Simulation summary

According to rev-vdW-DF2, ordered In0.5Ga0.5Cl3 (C2, monoclinic) (on the lattice of InAlCl6) has a bulk modulus of 21 GPa.

According to SevenNet-l3i5 (machine-learned potential), Ir3 Ni3 W2 (P-6m2, hexagonal) has a bulk modulus of 312 GPa.

According to DFT-r2SCAN, TiIr2 (Cmmm) has a bulk modulus of 287 GPa.

According to DFT-PBEsol, Cr7 Ni1 (Im-3m, cubic) (remark: doubtful) has a bulk modulus of 223 GPa.

According to DFT-r2SCAN, Fe2 Ge3 Mn1 (Cmmm, orthorhombic) has a bulk modulus of 115 GPa.

At the PET-MAD-S 1.6 (machine-learned potential) level, Cu2 Se2 Sn1 Te2 Zn1 (C2, monoclinic) shows a bulk modulus of 54 GPa.

At the vdW-DF2 level, Al2 S4 Sr1 (I422, tetragonal) shows a bulk modulus of 36 GPa.

According to GFN1-xTB (tight binding), As1 Ga2 In3 P4 (I-4m2, tetragonal) has a bulk modulus of 68 GPa.